Computed values

[r2SCAN+rVV10] pyrite-type PbO₂ (Pa3̄, No. 205), Au dopant on a Pb site, 1 in every 8 substituted: theoretical energy of the lowest unoccupied state relative to the highest occupied state = 0.000 eV
[PBE0] Mg3V2O8 (Cmce), H substituting for O (site 1 of 3), 1 in 16 (remark: doubtful): theoretical largest E_g near the Fermi energy = 3.276 eV; vs observed: undoped Mg3V2O8 (Cmce): optical gap 3.85 eV (fundamental absorption boundary, optical absorption)
[r²SCAN] rhombohedral IrSc₆O₁₂ (R3̄, No. 148), neutral Ir antisite on the Sc site, 38-site supercell: total magnetic moment per cell = 6 μ_B, highest spin moment of any atom = 1.058 μ_B
[WC] rhombohedral GaPt₃Sc₄ (112̄0) (R3̄m, No. 166), 11.6 Å slab (remark: doubtful: it includes the strain energy of another functional's geometry): γ_surf = 1.29 J/m2
[MS-B86bl] tetragonal Pd₉MnHf₂ (P4/mmm, No. 123): mean density of states in a window of roughly ±0.4 eV centred on E_F = 0.507 states/eV per atom, electron spin polarization in an energy window around E_F = 5.71 %, highest spin moment of any atom = 4.184 μ_B
[r²SCAN] FeRhPdZn (F-43m), Mn substituting for Fe, 1 in 8: mean density of states in a window of roughly ±0.4 eV centred on E_F = 0.507 states/eV per atom, electron spin polarization in an energy window around E_F = -57.52 %, total magnetic moment per cell = 33.64 μ_B, highest spin moment of any atom = 4.104 μ_B
[GGA-PBEsol] triclinic GaAl₃Mg₂S₄Se₄ (P1, No. 1): orientationally averaged electronic relative permittivity ε_r,∞ = 5.398, long-wavelength index of refraction (isotropic average) = 2.323
[HSE] Hf2ZrIn3 (Cmmm), (010) surface, 6.6 Å film: electron work function = 4.03 eV
[r2SCAN+rVV10] black ZnP₂, Br dopant on a Zn site (site 1 of 2), 1 in every 16 substituted: substitution energy = 3.24 eV
[r²SCAN] tetragonal Ni₃CuSr₂P₄ (P4̄m2, No. 115), neutral Ni antisite on the P site (site 2 of 3), 30-site supercell: mean density of states in a window of roughly ±0.4 eV centred on E_F = 0.502 states/eV per atom
[r²SCAN] Sn₂Ti₂ZrSe₁₀, neutral Se vacancy (next to 1 Sn and 2 Ti) in a sheet, 30-site supercell: out-of-plane distance between the outermost atoms = 3.400 Å, mean outward NN displacement Δr around the defect = 0.430 Å, largest displacement of a host atom = 0.581 Å
[PET-MAD-S 1.6 (machine-learned potential)] Cs3RbK2Bi2 (P3m1), neutral K vacancy (9-fold site), 32-atom cell, from the pure elements: defect formation enthalpy ΔH_f = 1.04 eV
[HSE] hexagonal InPdTi (101̄0) (P6₃/mmc, No. 194), 12.0 Å slab (remark: doubtful: it includes the strain energy of another functional's geometry): γ_surf = 1.77 J/m2
[SevenNet-l3i5 (machine-learned potential)] trigonal PbTa₂K₃O₉ (P3̄m1, No. 164), neutral O vacancy (next to 1 Pb and 1 Ta), pure-element reservoirs, 30-atom supercell: defect formation enthalpy ΔH_f = 0.14 eV
[MS-B86bl] MgZrSb (I4/mmm), (001) surface, 14.7 Å film: mean density of states in a window of roughly ±0.2 eV centred on E_F = 0.500 states/eV per atom
[r²SCAN] cubic BiInRb₂I₆ (Fm3̄m, No. 225): formation energy per atom = -1.13 eV atom⁻¹
[BEEF-vdW] rhombohedral Cd₆MgSe₃Te₄ (R3m, No. 160), neutral Te vacancy (site 3 of 4), 42-site supercell: theoretical largest E_g near the Fermi energy = 0.601 eV, theoretical energy of the lowest unoccupied state relative to the highest occupied state = 0.601 eV
[PBEsol+DMFT] orthorhombic GaAu₂Mn (Pmmm, No. 47): largest persistent d-electron local moment in the paramagnet = 3.745 μ_B, largest instantaneous d-electron local moment = 3.843 μ_B
[rMS-RPBEl] tetragonal Zn₃MgBa₂Si₄ (P4̄m2, No. 115), Pb dopant on a Si site (site 1 of 3), with 5% lead (remark: doubtful): mean density of states in a window of roughly ±0.4 eV centred on E_F = 0.207 states/eV per atom
[r²SCAN] MgTiIrPt (I-4m2), Pd substituting for Pt, 1 in 8: unit cell dimension a = 4.174 Å, c = 6.894 Å, mean distance between the dopant and its 12 nearest neighbours = 2.787 Å, change in average atomic volume = 0.028 %
[GGA-PBEsol] LaCeIr2Ga6 (Amm2): formation energy per atom = -0.64 eV atom⁻¹
[MACE-MPA-0 (machine-learned potential)] trigonal Rh₃Ru₁₁ (P3m1, No. 156): second-order elastic constant C44 = 161.8 GPa, ν_H = 0.260
[GGA-PBEsol] orthorhombic Cu₁₀NiCo₅ (Amm2, No. 38): mean atomic volume = 11.0 Å^3/atom
[HSE] triclinic In₆Ag₂Au₅Sb₂ (P1, No. 1), neutral Sb vacancy (10-fold site), 30-site supercell: mean density of states in a window of roughly ±0.4 eV centred on E_F = 0.316 states/eV per atom